DFT results

hexagonal Sn<sub>3</sub>BaO<sub>4</sub> (#190) was studied in r2SCAN meta-GGA, where its energy above hull equals 33 meV/atom, its cohesive energy equals 4.75 eV/atom, its density equals 5.93 g/cm³ and its formation energy with spin-orbit coupling equals -1.849 eV/atom.